- wet-etch step in which aqueous HF₂⁻ breaks the Si-H bond in silicon native oxide (modeled as the cluster Si(OSiH₃)₃-H), 3 further explicit waters, etchant at 1 mol/L, associative path: r²SCAN-D4/SMD//B3LYP-D4 (remark: this method missed its lab check) Gibbs energy barrier at 25 °C (largest rise from the reactants or any minimum reached first) 79.5 kJ/mol, log10 of the Eyring rate per bond in s⁻¹ (25 °C, 1 mol/L of etchant) -1.1
- NH₃-mediated Hf–O bond scission in the HfO₂ model cluster Hf(OH)₃-OHf(OH)₃ in water, 3 further explicit waters, etchant at 1 mol/L, a path on which the metal first binds the new group: ωB97M-V/SMD//B3LYP-D4 (remark: this method missed its lab check; the metal has fewer neighbors than in many solids, so may react far more easily than its film; the metal may hold too few waters; ωB97M-V's barriers on metals are below measured ones; forms with a further bridge, which can be much lower, were left out) Gibbs energy barrier at 25 °C (largest rise from the reactants or any minimum reached first) 68.0 kJ/mol, log10 of the Eyring rate per bond in s⁻¹ (25 °C, 1 mol/L of etchant) 0.9
- aqueous-phase Si–N bond cleavage by H2O in the silicon nitride model cluster Si(NH₂)₂F-NHSiH₃, 1 further explicit water, in pure water, associative path: ωB97M-V/C-PCM//B3LYP-D4 (remark: this method missed its lab check; ωB97M-V's Si-N barriers are far below those from measured etch rates) Gibbs energy barrier at 25 °C (largest rise from the reactants or any minimum reached first) 76.8 kJ/mol, log10 of the Eyring rate per bond in s⁻¹ (25 °C, in pure water) -0.7
- Ge-Si hydrolysis step in acidic wet etching of SiGe (modeled by the Ge(SiH₃)(OH)₂-SiH₃ cluster) with aqueous H₃O⁺, 3 further explicit waters, etchant at 1 mol/L, direct path with no adduct: r²SCAN-D4/SMD//B3LYP-D4 (remark: this method missed its lab check; probably too high, as the hydronium must stay beside the bond; ωB97M-V's barriers for Ge and SiGe are far above those from measured etch rates) Gibbs energy barrier at 25 °C (largest rise from the reactants or any minimum reached first) 182.5 kJ/mol, log10 of the Eyring rate per bond in s⁻¹ (25 °C, 1 mol/L of etchant) -19.2